First-principles data

crystal, symmetry, experiment, theory, calculated band gap [eV]
Mo3RbS3, P6_3/m, -, DFT-PBEsol, 0.00
Bi12CoIn3O28, C2, -, DFT-r2SCAN, 0.83
Ag8Al8CaO32Zn15, I-4, -, r2SCANh, 1.72
double perovskite tricalcium tellurate, -, -, DFT-HSE06, 5.54
BaGe3O9Zr, P-6c2, -, TASK, 5.77
Ba2Se4Si, P2_1/m, -, DFT-HSE06, 3.25
wurtzstannite copper zinc silicon selenide, -, "band gap = 2.2 eV (wurtz-stannite, 300 K, indirect)", HSEsol, 1.71
lithium gadolinium double molybdate, P2/c, -, DFT-HSE06, 4.43